Task: estimate the HSE06 hybrid DFT result for the point defect P_i in sinoite (disilicon dinitride oxide).
Answer: nearest-neighbour distance dNN of P (neighbour: Si), charge -3 2.07 Å